Calculated properties

Formula & Symmetry & System & Theory & Calculated band gap energy at the crystal face [eV] \\
\hline
BiCaO$_3$(010) surface & P2$_1$/c, No. 14 & O termination above O and CaO & r2SCAN & 1.03 \\
monoclinic SrTi(PO4)2 & C2/m & (100) slab, O termination above O & r2SCAN & 1.67 \\